Calculated properties

TiSeN2S (I-4m2) / PET-MAD-S 1.6 (machine-learned potential) / atomic volume: 14 Å3/atom
ordered Sn0.125Si0.875 (P-43m), -1% isotropic strain within the (001) plane / GGA-PBE / density: 3.000 g cm⁻³ / avg. NN distance rNN: 2.402 angstrom / shortest Sn nearest-neighbour distance: 2.537 angstrom / distance from tin to the furthest atom in its first coordination sphere: 2.537 angstrom / lattice strain Δd/d0 of the (001) planes: 0.764 %
AsBrHgSr (Pmm2) / PET-MAD-S 1.6 (machine-learned potential) (remark: without LO-TO splitting) / highest optical phonon frequency at Γ: 231 1/cm
Cs3AuTe (P63/mmc), at 2 GPa / HSE06@PBE / calculated direct gap Eg,dir: 2.074 eV
ordered Ga0.5Al0.5P (Pmn21) / PET-MAD-S 1.6 (machine-learned potential) / ΘD (elastic): 470.0 K
AlCu2InO4 (P-3m1) / AM05 / electron effective mass: 0.54 mₑ
ZnS (P63/mmc) / PBE+D4 (remark: doubtful: it includes the strain energy of another functional's geometry) / ΔHf: -0.7 eV atom⁻¹; vs experiment: ZnS (F-43m): formation enthalpy = -205.98 kJ/mol (298 K, more stable of two crystalline forms)
Bi-2212 (Bi2CaCu2O8Sr2) (I4/mmm), under an applied pressure of 3 GPa / r2SCAN meta-GGA / DOS within ~0.4 eV of EF: 0.155 states/eV per atom
CdMgO6Sn2 (R3) / GGA-PBEsol (remark: doubtful: it includes the strain energy of another functional's geometry) / ΔHf: -1.8 eV atom⁻¹
C15 Ir2Y (Fd-3m), -0.5% isotropic strain within the (001) plane / LDA (VWN) / DOS within ~0.2 eV of EF: 0.594 states/eV per atom
CdF2, 2D sheet / WC / calculated E_gap: 3.8 eV
Ge7Pb3Sn2 (P3m1) / GGA-PBE / density: 6.200 g cm⁻³ / avg. NN distance rNN: 2.654 angstrom / cell parameter a: 4.386 angstrom / c-axis lattice parameter: 21.98 angstrom / mean distance d_avg of the 4 nearest atoms from the Pb site: 2.823 angstrom
NbO4V (Pmmm), +1.5% isotropic strain within the (001) plane / GGA-PBE / DOS within ~0.4 eV of EF: 0.533 states/eV per atom / spin polarization near the Fermi level: 69.85 % / max. atomic spin moment ms: 1.589 Bohr magnetons / total energy per atom referenced to zero strain: 6.778 meV per atom / ⟨σ∥⟩ (tension positive): 6.630 GPa
CaCdLi4Sn2 (R-3m) / PBE+rVV10L / ΔHf: -0.4 eV atom⁻¹
BaMnSb2 (I4/mmm), under uniaxial strain of +1.5% in the [110] direction, other dimensions fixed / GGA-PBEsol / avg. NN distance rNN: 3.007 angstrom / shortest Ba nearest-neighbour distance: 3.540 angstrom / distance from barium to the furthest atom in its first coordination sphere: 3.930 angstrom
t-Se, under an applied pressure of 6 GPa / r²SCAN+D3(BJ) / calculated E_gap: 0.4 eV; vs experiment: Se (hexagonal, P3121) at ambient pressure: band gap = 1.74 eV (300 K)
H3LiSn (P4mm) / GGA-PBE (remark: doubtful: it relaxed to a cell whose proportions differ from the given one's by over 8%) / harmonic average of the effective mass of holes over crystal directions: 0.114 mₑ
Pb2ZrHfO6 (Pm) / DFT-LDA (remark: doubtful: it includes the strain energy of another functional's geometry) / E − E(Pmm2): -1.88 meV per atom
AuCu2NiSn2 (I4mm) / GGA-PBE / ΔHf: -0.1 eV atom⁻¹
BiO10Sr5V2 (Cm) / PBE+U / ΔHf: -2.8 eV atom⁻¹
Cr2CuScSe6 (R3), same cell size and shape as CuAlCr2Se6 / GGA-PBEsol / DOS within ~0.2 eV of EF: 0.418 states/eV per atom / spin polarization near the Fermi level: 47.09 % / max. atomic spin moment ms: 2.445 Bohr magnetons
Al3As3Ga2P2 (Cm) / r2SCAN meta-GGA / harmonic average of the effective mass of holes over crystal directions: 0.254 mₑ
BaBr4Sn (P4/nmm) / rVV10 (remark: without LO-TO splitting) / highest optical phonon frequency at Γ: 178 1/cm
ordered Ga0.75Al0.25N (P3m1), uniaxial strain ∥ [0001]: +2% / PET-OMat-S (machine-learned potential) / atomic volume: 12 Å3/atom
ClI2Na3 (P-3m1), -1.5% isotropic strain within the (0001) plane / HSE06@PBE / calculated E_gap: 4.1 eV
CoCuZr2 (Pm) / SevenNet-l3i5 (machine-learned potential) (remark: without LO-TO splitting) / highest optical phonon frequency at Γ: 202 1/cm
Al2GaN3 (Cm) / GGA-PBE / harmonic average of the effective mass of holes over crystal directions: 0.656 mₑ
marcasite-type RuAs2 (Pnnm), +0.75% uniaxial strain along [010] / PBE+SOC / total energy per atom referenced to zero strain: 0.981 meV per atom / uniaxial normal stress (compression negative): 2.433 GPa
Ge4O8SiW (P2/m) / PET-MAD-S 1.6 (machine-learned potential) / atomic volume: 13 Å3/atom
Au7Zn (P2/m), under uniaxial strain of +1.5% in the [010] direction, other dimensions fixed / GGA-PBEsol / avg. NN distance rNN: 2.812 angstrom / shortest Zn nearest-neighbour distance: 2.756 angstrom / distance from zinc to the furthest atom in its first coordination sphere: 2.964 angstrom
S2SeSn5Te2 (I4mm) / GGA-PBE / atomic volume: 30 Å3/atom
ordered Mg0.25Zn0.75O (Pm), under an applied pressure of 2 GPa / GGA-PBE / electron effective mass: 0.21 mₑ